DFT results

Within DFT (PBEsol), orthorhombic BiGaIn<sub>4</sub>P<sub>4</sub> (Imm2) is found to have a N(E) within ~0.2 eV of E<sub>F</sub> of 0.081 states/eV per atom.

Within DFT (PBEsol), Y2Ir2In (Immm) (+1.5% biaxial strain in the (100) plane) is found to have a N(E) within ~0.2 eV of E<sub>F</sub> of 0.668 states/eV per atom, an E<sub>strain</sub> of 4.658 meV per atom and a mean biaxial stress (tension positive) of 2.209 GPa.

Within hybrid DFT (HSE06), TiNbMo (Imma) is found to have a N(E) within ~0.2 eV of E<sub>F</sub> of 0.925 states/eV per atom.

TaNbSi2C4 (P3m1) was studied in DFT (r2SCAN) (remark: doubtful: the average over energy may be far from the value at the Fermi level itself, and can even change the other way), where its N(E) within ~0.2 eV of E<sub>F</sub> equals 0.280 states/eV per atom.

rhombohedral F<sub>6</sub>FeSn (R-3) was studied in PBEsol+SOC, where its N(E) within ~0.2 eV of E<sub>F</sub> equals 0.644 states/eV per atom, its max. atomic spin moment m<sub>s</sub> equals 3.678 Bohr magnetons and its maximum absolute local orbital moment equals 0.184 Bohr magnetons.

CoNiCu (I4mm) was studied in DFT (LDA), where its N(E) within ~0.2 eV of E<sub>F</sub> equals 0.956 states/eV per atom, its mean Fermi speed equals 3.023 10⁵ m/s, its spin polarisation near the Fermi level equals -63.33 % and its max. atomic spin moment m<sub>s</sub> equals 1.586 Bohr magnetons.

tetragonal MgTi<sub>2</sub>Zr (P4mm) was studied in DFT (LDA), where its N(E) within ~0.2 eV of E<sub>F</sub> equals 0.863 states/eV per atom.

Within DFT (r2SCAN), trigonal Al<sub>3</sub>Ni<sub>2</sub>Ru (P-3m1) is found to have a N(E) within ~0.2 eV of E<sub>F</sub> of 0.497 states/eV per atom, an intraband plasma frequency ω<sub>p</sub> (isotropic average) of 5.149 eV, a ħω_p,ab of 5.121 eV, an unscreened plasma frequency along c of 5.204 eV, a directionally averaged resistivity–mean free path product of 10.57 10⁻¹⁶ Ω m² and an ab-plane ρ × λ of 10.78 10⁻¹⁶ Ω m².